Simulation summary

Within r2SCAN, NaCl-type tin monophosphide is found to have a net magnetic moment of 0.00 μB per atom.
Within r2SCAN, YMgAl (P-62m) is found to have a net magnetic moment of 0.00 μB per atom.
Sn5Se6 (R-3m) was studied in vdW-DF-cx, where its net magnetic moment equals 0.00 μB per atom.
Within HSE06, CaMg3SiN4 (I4_1/a) is found to have a net magnetic moment of 0.00 μB per atom.
WTeSe (P-3m1) was studied in r2SCAN+rVV10, where its net magnetic moment equals 0.00 μB per atom.
Within vdW-DF-cx, Zr2GeAs3 (P-4m2) is found to have a net magnetic moment of 0.00 μB per atom.
SrGa2S4 (strontium gallium sulfide) (Cccm) was studied in r2SCAN, where its net magnetic moment equals 0.00 μB per atom.
Within r2SCAN+rVV10, Ba4Ge2Te5Se3 (P1) is found to have a net magnetic moment of 0.00 μB per atom.
Y2NiAlGe5 (Amm2) was studied in r2SCAN, where its net magnetic moment equals 0.00 μB per atom.
Within HSE06, NaTaN2 (R-3m) is found to have a net magnetic moment of 0.00 μB per atom.
Tl2MoF6 (P-3m1) was studied in r2SCAN+U (remark: the magnetic order is undecided), where its net magnetic moment equals 0.22 μB per atom.
Within r2SCAN0, Sc3AlO6 (R-3) is found to have a net magnetic moment of 0.00 μB per atom.